Formula	Case	Method	Remark	Result
a-InZnO (In:Zn = 1:5)	Zn atom (bonded to 4 O; to 5 O without the defect; 3.95 Å from the defect) at an O vacancy (charge +2; the missing O was bonded to 2 In and 2 Zn; nearest metals In at 1.8 Å, Zn at 2.2 Å, Zn at 2.5 Å, In at 2.9 Å and Zn at 3.2 Å)	LAK on r2SCAN geometries	such values missed their lab check; a learned potential made the glass	electric quadrupole interaction constant C_Q(⁶⁷Zn) 23.3 MHz
amorphous indium gallium zinc oxide with an atomic ratio of In:Ga:Zn = 2:1:1	Zn atom (bonded to 5 O at 2.00 to 2.21 Å), quenched structure 6, no defects	HSE06 on r2SCAN geometries	such values missed their lab check; a learned potential made the glass; the sign means little, as η is near 1	electric quadrupole interaction constant C_Q(⁶⁷Zn) -17.5 MHz
amorphous indium gallium zinc oxide with an atomic ratio of In:Ga:Zn = 3:1:2	Zn atom (bonded to 4 O at 1.94 to 2.07 Å), quenched structure 6, no defects	r²SCAN	such values missed their lab check; a learned potential made the glass	electric quadrupole interaction constant C_Q(⁶⁷Zn) -15.4 MHz; electric-field-gradient (EFG) asymmetry η 0.84
amorphous In-Ga-Zn oxide (In:Ga:Zn = 1:3:6)	Zn atom (bonded to 4 O at 1.89 to 2.00 Å), defect-free, quenched sample 4	r2SCAN with semicore states	such values missed their lab check; a learned potential made the glass	electric quadrupole interaction constant C_Q(⁶⁷Zn) -27.9 MHz
amorphous phase of InGaZnO4 (270 K/ps quench)	Zn atom (bonded to 4 O; 3.07 Å from the defect) at an O vacancy (charge +2; the missing O was bonded to 2 In and 2 Zn; nearest metals In at 2.2 Å, In at 2.4 Å, Zn at 2.7 Å, Zn at 2.9 Å and Zn at 3.1 Å)	HSE06 on r2SCAN geometries	such values missed their lab check; a learned potential made the glass	electric quadrupole interaction constant C_Q(⁶⁷Zn) 28.6 MHz
amorphous indium gallium zinc oxide with an atomic ratio of In:Ga:Zn = 1:3:2	Zn atom (bonded to 4 O at 1.90 to 2.07 Å), quenched structure 2, no defects	r2SCAN with semicore states	such values missed their lab check; a learned potential made the glass	electric quadrupole interaction constant C_Q(⁶⁷Zn) -22.7 MHz
amorphous indium gallium zinc oxide with an atomic ratio of In:Ga:Zn = 2:1:2	Zn atom (neighbours O at 1.93, 1.97, 2.04 and 2.04 Å; nearest metal Zn at 2.97 Å; 3.81 Å from the defect) at an O vacancy (charge +2; the missing O was bonded to 2 Ga and 1 Zn; nearest metals Zn at 2.1 Å, Ga at 2.3 Å, Ga at 2.8 Å, Zn at 3.1 Å and In at 3.1 Å)	LAK on r2SCAN geometries	such values missed their lab check; a learned potential made the glass	electric quadrupole interaction constant C_Q(⁶⁷Zn) -18.6 MHz; electric-field-gradient (EFG) asymmetry η 0.33
amorphous indium gallium zinc oxide with an atomic ratio of In:Ga:Zn = 1:1:4	Zn atom (bonded to 5 O; to 4 O without the defect; 2.05 Å from the defect) at an O vacancy holding one H (charge -1; as H on metal; the missing O was bonded to 1 Ga and 3 Zn; nearest metals Ga at 1.7 Å, Zn at 2.0 Å, Zn at 2.5 Å, Zn at 2.6 Å and Zn at 3.3 Å)	HSE06 on r2SCAN geometries	such values missed their lab check; a learned potential made the glass; it may ionize in a larger cell; metals trap two of the electrons, and in HSE06 such forms are almost never as stable as charge +1; includes a lasting rearrangement of the glass	electric quadrupole interaction constant C_Q(⁶⁷Zn) 16.7 MHz
a-InZnO (In:Zn = 1:1)	Zn atom (bonded to 4 O; 3.95 Å from the defect) at interstitial H (charge -1; as a hydroxyl; nearest metals Zn at 2.5 Å, Zn at 2.6 Å, Zn at 2.7 Å, In at 2.8 Å and Zn at 3.0 Å)	LAK on r2SCAN geometries	such values missed their lab check; a learned potential made the glass; it may ionize in a larger cell; metals trap two of the electrons, and in HSE06 such forms are almost never as stable as charge +1; includes a lasting rearrangement of the glass	electric quadrupole interaction constant C_Q(⁶⁷Zn) -26.2 MHz
a-InZnO (In:Zn = 1:3)	Zn atom (bonded to 5 O; 3.46 Å from the defect) at interstitial H (charge -1; as H on metal; nearest metals Zn at 1.7 Å, Zn at 1.8 Å, Zn at 2.5 Å, Zn at 2.6 Å and Zn at 3.0 Å)	r²SCAN	such values missed their lab check; a learned potential made the glass; usually not the lowest form at this charge; includes a lasting rearrangement of the glass	electric quadrupole interaction constant C_Q(⁶⁷Zn) 28.7 MHz; electric-field-gradient (EFG) asymmetry η 0.31
amorphous indium gallium zinc oxide with an atomic ratio of In:Ga:Zn = 4:2:3	Zn atom (bonded to 4 O at 1.91 to 2.08 Å), quenched structure 4, no defects	HSE06 on r2SCAN geometries	such values missed their lab check; a learned potential made the glass	electric quadrupole interaction constant C_Q(⁶⁷Zn) -20.9 MHz
amorphous In-Ga-Zn oxide (In:Ga:Zn = 1:2:1)	Zn atom (neighbours O at 1.92, 1.97 and 1.98 Å; H at 1.68 Å; nearest metal Ga at 3.04 Å; 1.68 Å from the defect) at interstitial H (charge -1; as H on metal; nearest metals Zn at 1.7 Å, In at 2.0 Å, In at 2.6 Å, Zn at 3.0 Å and Ga at 3.1 Å)	r²SCAN	such values missed their lab check; a learned potential made the glass; usually not the lowest form at this charge	electric quadrupole interaction constant C_Q(⁶⁷Zn) 17.0 MHz; electric-field-gradient (EFG) asymmetry η 0.62
amorphous indium gallium zinc oxide with an atomic ratio of In:Ga:Zn = 1:4:1	Zn atom (bonded to 4 O at 1.92 to 2.00 Å), quenched structure 2, no defects	r²SCAN	such values missed their lab check; a learned potential made the glass	electric quadrupole interaction constant C_Q(⁶⁷Zn) -11.7 MHz; electric-field-gradient (EFG) asymmetry η 0.59
amorphous Ga-Zn oxide (Ga:Zn = 1:1)	Zn atom (bonded to 5 O at 1.99 to 2.27 Å), defect-free, quenched sample 1	HSE06 on r2SCAN geometries	such values missed their lab check; a learned potential made the glass	electric quadrupole interaction constant C_Q(⁶⁷Zn) 18.9 MHz
amorphous indium gallium zinc oxide with an atomic ratio of In:Ga:Zn = 1:1:2	Zn atom (bonded to 4 O; 3.75 Å from the defect) at an O vacancy (charge 0; the missing O was bonded to 1 Ga and 2 Zn; nearest metals Ga at 1.5 Å, Zn at 1.6 Å, Zn at 1.7 Å, Zn at 3.2 Å and Ga at 3.3 Å)	HSE06 on r2SCAN geometries	such values missed their lab check; a learned potential made the glass	electric quadrupole interaction constant C_Q(⁶⁷Zn) 26.9 MHz